Crystal; Space group; Functional; Remark; Net moment [μB per atom]
Cl8 Na7 Tl1; Fm-3m, no. 225; r2SCAN+rVV10; -; 0.00
LiB18N18; C2/m; r2SCAN+D4; -; 0.00
NaNb4C3As2; R-3m; r2SCAN meta-GGA; -; 0.00
Al1 Ti1 Y1; I4/mmm, no. 139; r2SCAN meta-GGA; -; 0.47
S3 Sc2; R-3m, no. 166; r2SCAN+D4; -; 0.00
Al4 Si1; I4/m, no. 87; r2SCAN meta-GGA; -; 0.00
Ta3V10S25; P-3m1; r2SCAN meta-GGA; -; 0.32
Cu1 Ni16 P1 Se1 Sn4 Te1; I4mm, no. 107; r2SCAN meta-GGA; the magnetic order is undecided; 0.02
Al4 In1 N5; Cc, no. 9; HSE06 hybrid DFT; -; 0.00
LiLu15Ti7WO40; P1; r2SCANh; -; 0.00
MgHPO3·H2O; Ama2, no. 40; r2SCAN+U+rVV10; -; 0.00
Ca16 Hf15 O48 Te1; P1, no. 1; r2SCAN meta-GGA; -; 0.00
Tc2Pt7; C2/m; r2SCAN meta-GGA; -; 0.00
HfCoP; Pnma; r2SCAN meta-GGA; -; 0.00
hexagonal MgB2; -; r2SCAN+rVV10; -; 0.00
Fe1 Ni15 Zn4; P-1, no. 2; r2SCAN meta-GGA; the magnetic order is undecided; 0.62